{"formula": "Sr3Pb5O8", "sg": "Cm, #8", "xc": "PBEsol", "E_f [eV/atom]": -1.75}
{"formula": "BaSr3SeTe3", "sg": "Amm2, #38", "case": "(010) in-plane biaxial strain of -2%", "xc": "HSE06", "calculated Eg [eV]": 2.35}
{"formula": "Cs2NaScCl6 double perovskite", "sg": "Fm-3m", "case": "-2% biaxial strain in the (001) plane", "xc": "rSCAN", "V/N [Å^3/atom]": 27.8}
{"formula": "ZrS2O6", "sg": "P-3m1, #164", "case": "same cell size and shape as ZrSe2O6", "xc": "G0W0+BSE", "Eb (lowest direct exciton) [eV]": 0.821, "first bright exciton energy EX [eV]": 4.612, "589 nm refractive index with excitonic contributions included": 1.938}